{"compound": "Fe1 Ir6 W1", "space_group": "P4/mmm", "method": "HISS", "density of states within about 0.4 eV of the Fermi energy [states/eV per atom]": 0.353, "maximum local spin moment [μ_B]": 3.854}
{"compound": "Cd1 Cr2 O6 V1", "space_group": "R3", "system": "ordering with R3 symmetry, 100% of pairs unlike", "method": "r2SCAN+rVV10", "remark": "doubtful: the run may have ended in a false, metastable or unconverged electronic or spin state", "density of states within about 0.4 eV of the Fermi energy [states/eV per atom]": 0.277}
{"compound": "Al4 Bi3 In2 P3", "space_group": "P3m1", "method": "WC", "density of states within about 0.4 eV of the Fermi energy [states/eV per atom]": 0.160}
{"compound": "Mn7Fe2O6", "space_group": "C2/m", "system": "on the lattice of Mn7Ga2O6", "method": "r2SCAN", "density of states within about 0.4 eV of the Fermi energy [states/eV per atom]": 0.349, "electron spin polarization in an energy window around E_F [%]": -34.09, "maximum local spin moment [μ_B]": 3.750}
{"compound": "Co4 Ge2 La1 Sc3 Si2", "space_group": "I4mm", "system": "biaxial ε_∥ = -1%, (001) plane", "method": "HSE06", "density of states within about 0.4 eV of the Fermi energy [states/eV per atom]": 0.272}
{"compound": "Fe3 Pb1 Te2", "space_group": "P63/mmc", "system": "cell parameters taken from Fe3GeTe2", "method": "r2SCAN+rVV10", "density of states within about 0.4 eV of the Fermi energy [states/eV per atom]": 0.540, "electron spin polarization in an energy window around E_F [%]": -13.19, "elastic modulus C11 [GPa]": 213.4, "elastic modulus C12 [GPa]": 158.8, "elastic modulus C13 [GPa]": 27.86, "elastic modulus C33 [GPa]": 63.26}
{"compound": "S2 Sc5 Se3 Si1 Y1", "space_group": "Cm", "method": "TM", "density of states within about 0.4 eV of the Fermi energy [states/eV per atom]": 0.446}
{"compound": "C1 Hf1 Ta2", "space_group": "Cmmm", "system": "ordering with Cmmm symmetry, 67% of pairs unlike", "method": "LDA", "density of states within about 0.4 eV of the Fermi energy [states/eV per atom]": 0.519}
{"compound": "L10 MnGa", "space_group": "P4/mmm", "system": "uniaxial [110] strain of +2%", "method": "r2SCAN", "remark": "not the ground state", "density of states within about 0.4 eV of the Fermi energy [states/eV per atom]": 0.755, "maximum local spin moment [μ_B]": 2.812}
{"compound": "B2Al5As4Bi3", "space_group": "R3m", "method": "HSE06", "density of states within about 0.4 eV of the Fermi energy [states/eV per atom]": 0.069}
{"compound": "Sn6Ge7Pb3", "space_group": "Pm", "method": "TASK", "density of states within about 0.4 eV of the Fermi energy [states/eV per atom]": 0.129}
{"compound": "Fe6 Ge4 Zr1", "space_group": "R-3m", "system": "120° spin structure", "method": "WC", "density of states within about 0.4 eV of the Fermi energy [states/eV per atom]": 1.238, "maximum local spin moment [μ_B]": 1.527, "ΔE vs. the FM-start solution [meV per Fe atom]": 159.3}
{"compound": "C2 Ga1 W3", "space_group": "P63/mmc", "system": "biaxial ε_∥ = -0.8%, (0001) plane", "method": "SCAN", "density of states within about 0.4 eV of the Fermi energy [states/eV per atom]": 0.589}
{"compound": "S6 Se4 V1 Zr4", "space_group": "P3m1", "method": "r2SCAN+rVV10", "density of states within about 0.4 eV of the Fermi energy [states/eV per atom]": 0.195, "electron spin polarization in an energy window around E_F [%]": 67.76, "maximum local spin moment [μ_B]": 1.523}
{"compound": "Mn2Co3Si", "space_group": "Cmmm", "method": "r2SCAN", "density of states within about 0.4 eV of the Fermi energy [states/eV per atom]": 0.595, "electron spin polarization in an energy window around E_F [%]": 22.03, "maximum local spin moment [μ_B]": 3.392}
{"compound": "Mo2 Pd1 Pt7 W2", "space_group": "Pmm2", "method": "LDA", "density of states within about 0.4 eV of the Fermi energy [states/eV per atom]": 0.569}
{"compound": "WCrSi4C6", "space_group": "P3m1", "system": "+0.8% biaxial strain in the (0001) plane", "method": "PBEsol", "density of states within about 0.4 eV of the Fermi energy [states/eV per atom]": 0.263, "electron spin polarization in an energy window around E_F [%]": 14.72, "maximum local spin moment [μ_B]": 1.846, "energy difference ΔE with respect to the unstrained lattice [meV per atom]": 2.032, "direction-averaged in-plane stress σ_ip (positive for tension) [GPa]": 3.957}
{"compound": "La4 S1 Sb1 Se2", "space_group": "Fmmm", "method": "vdW-DF-cx", "density of states within about 0.4 eV of the Fermi energy [states/eV per atom]": 0.557}
{"compound": "LuAu2O4", "space_group": "I41/a", "method": "PBEsol", "remark": "doubtful: the cells may be in different spin or electronic states, so their differences needn't come from the stated change", "density of states within about 0.4 eV of the Fermi energy [states/eV per atom]": 0.534}
{"compound": "Pt4 Se8 Ta1 Te2", "space_group": "P3m1", "method": "optB88-vdW", "density of states within about 0.4 eV of the Fermi energy [states/eV per atom]": 0.375}
{"compound": "Bi6 Se5", "space_group": "C2/m", "method": "WC", "density of states within about 0.4 eV of the Fermi energy [states/eV per atom]": 0.441}
{"compound": "Ge4 Nd1 Rh6", "space_group": "P-6m2", "system": "at a pressure of 12 GPa", "method": "r2SCAN", "density of states within about 0.4 eV of the Fermi energy [states/eV per atom]": 0.365}
{"compound": "As1 Bi2 In6 Ti15", "space_group": "Fmmm", "method": "r2SCAN+D3(BJ)+SOC", "density of states within about 0.4 eV of the Fermi energy [states/eV per atom]": 0.823}
{"compound": "C3 N3 Ti4 V2", "space_group": "P3m1", "method": "r2SCAN+rVV10", "density of states within about 0.4 eV of the Fermi energy [states/eV per atom]": 0.508, "electron spin polarization in an energy window around E_F [%]": 23.97, "maximum local spin moment [μ_B]": 0.614}